| Crystal | Symmetry | System | Method | Result |
|---|---|---|---|---|
| MoZrTi2S8 | P2/m | -2.25% strain along the [100] axis, no transverse cell relaxation | HSE12 | largest atomic spin magnetic moment 1.517 μ_B |
| In4AgAu3 | R3 | - | SevenNet-l3i5 (machine-learned potential) | V/N 22 Å3/atom |
| AmO2 | Fm-3m | +0.75% biaxial strain parallel to (001) | HSE06 hybrid DFT | largest atomic spin magnetic moment 4.730 μ_B; energy relative to the unstrained structure -84.25 meV per atom; average in-plane normal stress (+ tensile, − compressive) 2.208 GPa |
| PtZrS4 | P2/m | +1% strain along the [001] axis, no transverse cell relaxation | TPSSh | calculated minimum direct band gap 1.677 eV |